Q: What does PBEsol on HSE06 geometries give for Sc on Al's site next to Ti on Al's site in wurtzite AlN (space group P63mc) (charge -1, spin 1, about Cs symmetry, nucleus: Al with 4 N at 1.86 to 1.90 Å, 2.92 Å from the atom with the most spin, mean of 2 alike) (remark: the isotropic part lacks core polarization)?
A: The isotropic ²⁷Al hyperfine coupling a is 7.89 MHz and the axial ²⁷Al hyperfine coupling b (A∥ = a + 2b) is 0.44 MHz.